Computed values

formula; space group; theory; result
In3KO2F6; P-3m1; HSE06; theoretical energy band gap 4.88 eV
CdTiO3; Pna21; r²SCAN shifted to the HSE06 gap; "optical absorption edge at 1 μm⁻¹ (direct transitions only) 4.15 eV; theoretical excess of the optical onset over the energy gap 0.17 eV; optical absorption edge at 10 μm⁻¹ (direct transitions only) 4.33 eV; direct absorption coefficient at 589 nm 0.00 per μm; limiting efficiency of a 0.5-micrometre-thick solar cell based on the direct absorption spectrum 0.0 %"